Calculated properties

B3NPAs (space group P3m1) | DFT (PBEsol) | VRH shear modulus G: 91.89 GPa | E_VRH: 235.7 GPa | elastic modulus C11: 276.8 GPa | elastic modulus C12: 169.1 GPa | elastic modulus C13: 65.71 GPa | elastic modulus C33: 479.1 GPa
RuAl2 (space group I4/mmm), +1% biaxial strain in the (001) plane, other dimensions held | MACE-MPA-0 (machine-learned potential) | strain energy E_s: 3.295 meV per atom | average in-plane stress (σ_xx + σ_yy)/2 (tensile > 0): 3.709 GPa